{"compound": "α-cristobalite SiO2(101) surface with 4.9 single silanols/nm²", "system": "etch step (*O)SiF3 + CH3F(g) → *OCH3 + SiF4(g) (CH3F breaking the last Si-O back bond; once the site has reacted with 2 HF), periodic slab with a lateral area of 1.63 nm²", "method": "HSE06-D3(BJ)//r²SCAN+rVV10 with a ωB97M-V cluster correction", "remark": "r2SCAN+rVV10 missed its lab check on barriers; a higher saddle may lie on the way; the saddle covers only a later part of the step; the saddle covers only part of the step", "backward barrier from the surface-bound products [eV]": 2.52}